compound & space group & functional & energy of mixing from VRh3 and SbRh3 in the Pm-3m structure [meV/atom] \\
\hline
VSbRh6 & P4/mmm & PET-OMAD-S (machine-learned potential) & -3.837 \\